Computed values

Task: estimate the PBE result for ZrPtS2Se2 (P2/m, No. 10) (remark: doubtful: it includes the strain energy of another functional's geometry).
Answer: enthalpy of formation -0.82 eV per atom

Task: estimate the r²SCAN result for GeTi2O6 (C2, No. 5) (remark: doubtful: it includes the strain energy of another functional's geometry).
Answer: enthalpy of formation -2.74 eV per atom

Q: What does PBE give for ordered Zn0.75Hg0.25S (P3m1, No. 156) (remark: doubtful: it includes the strain energy of another functional's geometry)?
A: The enthalpy of formation is -0.63 eV per atom.

Task: estimate the MACE-MPA-0 (machine-learned potential) result for YAlBN3 (P3m1, No. 156).
Answer: enthalpy of formation -0.72 eV per atom

Task: estimate the r²SCAN result for ordered Sn0.25Si0.75O2 (P3m1, No. 156).
Answer: enthalpy of formation -2.55 eV per atom

Task: estimate the PBE+U result for Ag2CrTa6O18 (C2/m, No. 12).
Answer: enthalpy of formation -2.81 eV per atom

Task: estimate the PW91 result for Ca3TiCAs2 (P-6m2, No. 187) (remark: doubtful: it includes the strain energy of another functional's geometry).
Answer: enthalpy of formation -0.42 eV per atom

Q: What does r²SCAN give for Ti2CS2 (I4/mmm, No. 139) (remark: doubtful: it includes the strain energy of another functional's geometry)?
A: The enthalpy of formation is -0.92 eV per atom.